Simulation summary

crystal; symmetry; case; measured; theory; remark; result
monoclinic Ca2TaO3; C2/m; -; -; PET-OMat-S (machine-learned potential); -; volume 12.4 Å³ per atom
V4FeTe4; I4/m; -; -; GGA-PBEsol; -; formation energy -0.29 eV per atom
Ti2Cr6C4AsP3; Cm; on the lattice of Ti2V6C4AsP3; -; GGA-PBEsol; -; "density of states within about 0.4 eV of the Fermi level 0.808 states/eV per atom; spin polarisation near the Fermi level 18.60 %; largest spin moment on one atom 1.180 μB"
cubic Sr2TiNbO6; Fm-3m; -; -; PET-OMat-S (machine-learned potential); without LO-TO splitting; highest zone-center phonon 777 cm⁻¹
trigonal Ti6N6TeS2; P-31m; -; -; GGA-PBEsol; -; volume 12.6 Å³ per atom
rhombohedral ZnIn2GeO6; R3; -; -; SevenNet-l3i5+D3(BJ) (machine-learned potential); -; "shear modulus (Hill average) 55.51 GPa; Young's modulus (Hill average) 147.1 GPa; elastic constant C11 270.0 GPa; elastic constant C12 137.0 GPa; elastic constant C13 75.53 GPa; elastic constant C33 186.2 GPa"
rhombohedral YNi4SnAl2; R-3m; -; -; DFT-LDA; -; formation energy -0.42 eV per atom
monoclinic Ge2Sb4SeTe7; Pm; +2.25% shear strain between [010] and [001]; -; DFT-LDA; -; "energy relative to the unstrained cell 1.480 meV/atom; shear stress 0.702 GPa"
rhombohedral IrPtNi2Al4; R-3m; -; -; r²SCAN; -; "density of states within about 0.2 eV of the Fermi level 0.391 states/eV per atom; shear modulus (Hill average) 60.92 GPa; Young's modulus (Hill average) 165.8 GPa; elastic constant C11 324.3 GPa; elastic constant C12 153.1 GPa; elastic constant C13 121.4 GPa"
cubic Hf4BO3; Pm-3m; -; -; LDA (VWN); -; density of states within about 0.2 eV of the Fermi level 0.436 states/eV per atom
orthorhombic HRhS2; Pmn2_1; -; -; GW (G0W0 from r²SCAN); -; computed band gap 1.15 eV
rhombohedral Ga3AlN3P; R3m; -0.5% biaxial strain in the (0001) plane; -; GW (G0W0 from HSE06); -; computed band gap 1.28 eV
cubic Sc3Sn; Pm-3m; on the lattice of Ti3Sn; -; WC; -; computed band gap 0.00 eV
beta-Li3PO4; Pmn2_1; -3% uniaxial strain along [100], other dimensions held; unstrained Li3PO4 (γ, Pnma): band gap = 8.0 eV (single crystal); TPSSh; -; computed band gap 7.49 eV
Ru3ZnSi2; P4/mmm; at 12 GPa; -; DFT-LDA; -; density of states within about 0.2 eV of the Fermi level 0.604 states/eV per atom
orthorhombic BaAu2AlGa; Pmm2; -; -; SOGGA11; -; density of states within about 0.2 eV of the Fermi level 0.586 states/eV per atom
ramsdellite TiO2; Pnma; -; TiO2 (anatase, I41/amd): hole mass = 0.8 m_e (298 K); GGA-PBEsol; -; hole mass (harmonic mean over directions) 1.801 m_e
Mg3MnO4; Pmmm; +1.6% biaxial strain in the (010) plane, other dimensions held; -; HSE; -; largest spin moment on one atom 4.357 μB
cubic LiLuNiGe; F-43m; on the lattice of LiLuNiSi; -; GGA-PBEsol; -; magnetic moment 0.00 μB per atom
tetragonal CaLaFe4Si4; P4/mmm; on the lattice of CaLaFe4Ge4; -; vdW-DF2; -; computed band gap 0.00 eV
Cd2Hg3S5; R3m; +1.2% uniaxial strain along [1-100]; -; HSE; -; "computed smallest direct gap 0.914 eV; energy relative to the unstrained cell 0.585 meV/atom; uniaxial stress, positive in tension 0.642 GPa"
monoclinic HfTaSnS6; Cm; -; -; r²SCAN+rVV10; -; volume 21.9 Å³ per atom
tetragonal MgIn2S4; I422; at 4 GPa; -; r²SCAN; -; median energy of the optical transitions 5.608 eV
hexagonal VCo3; P6_3/mmc; -1% biaxial strain in the (10-10) plane; -; MACE-MPA-0 (machine-learned potential); -; "energy relative to the unstrained cell 3.001 meV/atom; mean in-plane stress, positive in tension -4.485 GPa"